First-principles data

| compound | symmetry | case | method | remark | result | measured |
|---|---|---|---|---|---|---|
| Ag1 Al1 Hg2 Se4 | I-42m | nitrogen interstitial (N_i) | r2SCAN+rVV10, against HSE06's band edges | - | E_C − E_D 0.36 eV; acceptor charge transition level referenced to the VBM 0.98 eV; deepest defect transition level, from the nearer of the VBM and CBM 0.36 eV | - |
| C1 Cr2 | Pnnm | - | DFT-PBEsol | - | bulk modulus K 301 GPa | - |
| ScMg2Ag | Cmcm | - | DFT-r2SCAN | - | mean atomic volume 21.1 Å³ per atom | - |
| PdZn4 | I4/m | (231) surface | DFT-r2SCAN | - | surface energy per unit area 1.09 J m⁻² | - |
| Ca1 Mn1 Na1 O4 | Cmcm | - | r2SCAN+U | - | modulus of elasticity in shear 35 GPa; E-modulus 92 GPa | - |
| Pr3UN4 | P2/c | neutral N vacancy, N-rich | r2SCAN+rVV10 | - | formation energy 4.05 eV | - |
| Ba7 O32 Rb1 W8 | P1 | - | B3LYP | - | calculated density 5.91 g/cm^3; energy relative to competing phases 39 meV per atom | - |
| Y2Cu2Pb | Cmmm | - | DFT-r2SCAN | - | mean atomic volume 21.8 Å³ per atom | - |
| As24 N8 Nb1 Sn16 Zn15 | P1 | - | DFT-r2SCAN | - | modulus of elasticity in shear 37 GPa; E-modulus 94 GPa | - |
| As1 Bi11 In20 Se48 | F222 | - | HSEsol | - | magnetic moment 0.00 μB/atom | - |
| O4 Pr1 Ta1 | P21/c | - | DFT-HSE06 | - | formation enthalpy -3.30 eV per atom | - |
| Li1 Pd6 Te1 | I4/mmm | - | DFT-r2SCAN | - | magnetic moment 0.00 μB/atom | - |
| Ge4 S3 Se1 | P-1 | gallium atom occupying a germanium lattice site (Ga_Ge) | the study of a defect (r2SCAN+rVV10, against HSE06's band edges) | - | ΔH_f of the defect at E_F = E_VBM + E_g/2 in its most favorable growth limit 0.86 eV | - |
| GaNbO4 | Cmmm | - | DFT-HSE06 | - | calculated energy gap 3.08 eV | - |
| Bi1 Cu1 O1 Se1 | P4/nmm | - | DFT-r2SCAN | - | calculated density 8.81 g/cm^3; energy relative to competing phases -8 meV per atom; E_coh 3.61 eV per atom | density 8.9 g/cm³ (ZrCuSiAs type, 298 K, theoretical density from lattice parameters) |
| CsCl-type VMn | - | - | DFT-r2SCAN | - | bulk modulus K 91 GPa | - |
| O5 Pb2 Te1 | C2/c | (100) surface plane | r2SCAN+rVV10 | - | VBM depth below vacuum 5.96 eV | - |
| P2 Se6 Sr2 | P21/c | - | an optimally tuned hybrid (PBE-based) | - | tuned short-range Hartree–Fock exchange fraction 34.6 %; ⟨r²⟩ − ⟨r⟩² of the Wannier function used for tuning 4.36 Å² | - |
| ilmenite-type ZnTiO3 | R-3 | - | optB86b-vdW | - | mean atomic volume 10.4 Å³ per atom | - |
| Ag1 Sc1 Se2 | P-3m1 | - | r2SCAN+rVV10 | - | bulk modulus K 73 GPa | - |
| YIr3Ga2 | P6/mmm | (20-21) surface | DFT-r2SCAN | on (20−21), O next to Y, H to Ir and Y | dissociation barrier of adsorbed H2O (r2SCAN) 0.28 eV; r2SCAN dissociative adsorption energy of H2O (adjacent fragments) -1.89 eV; r2SCAN transition-state energy for H2O dissociation -0.88 eV | - |
| rhombohedral GeSb2Te4 | - | - | r2SCAN+D4 | - | modulus of elasticity in shear 23 GPa; E-modulus 54 GPa | - |
| Tl2Ru2O7 | Fd-3m | neutral O vacancy, O-rich | DFT-r2SCAN | - | formation energy 0.15 eV | - |
| Al2 Ge1 Te1 | I-42d | (110) surface plane | DFT-r2SCAN | - | surface energy per unit area 0.68 J m⁻² | - |